DFT results

Within HSE06, CdCl₈Li₄Na₂ (space group #139) (remark: doubtful: it includes the strain energy of another functional's geometry) is found to have an energy of mixing from Na6CdCl8 and Li6CdCl8 in the Fm-3m structure of 23.39 meV/atom.